Computed values

r2SCAN gives Sr2Fe3O5 (space group P2/m) a net spin moment of 0.0 Bohr magnetons per atom.
PBEsol predicts that iron silver antimonide (Fe₃Ag₃Sb₂) (space group P4mm, tetragonal) has a net spin moment of 0.9 Bohr magnetons per atom.
PBE predicts that scandium nickel germanide (Sc₂Ni₃Ge₅) (space group Ibam, orthorhombic) has a net spin moment of 0.0 Bohr magnetons per atom.
LDA gives YV2CoH6 (space group Amm2) a net spin moment of 0.1 Bohr magnetons per atom.
PBEsol predicts that W2Mn3Si (space group P63/mmc) has a net spin moment of 0.6 Bohr magnetons per atom.
PBE gives niobium vanadium oxide (NbVO₄) (space group Cmmm, orthorhombic) a net spin moment of 0.3 Bohr magnetons per atom.
AM05 gives a 2D form of manganese bismuth sulfide (MnBi₂S₄) a net spin moment of 0.7 Bohr magnetons per atom.
LDA gives RuPBr (space group P-6m2) (at 1.5 GPa) a net spin moment of 0.3 Bohr magnetons per atom.
PBEsol predicts that hcp Ni (space group P63/mmc) (spins ferromagnetic) has a net spin moment of 0.6 Bohr magnetons per atom. When Ni (fcc, Fm-3m) is measured, the saturation moment per atom is 0.6 μB.
WC predicts that intermetallic CoMg₂ (space group P3̄m1, trigonal) has a net spin moment of 0.4 Bohr magnetons per atom.
r2SCAN predicts that lithium iron telluride (Li₂FeTe₂) (space group P4̄m2, tetragonal) (+0.5% isotropic strain within the (001) plane) (remark: not the ground state) has a net spin moment of 0.8 Bohr magnetons per atom.
LDA gives intermetallic Mo₂IrCo (space group P3m1, trigonal) a net spin moment of 0.1 Bohr magnetons per atom.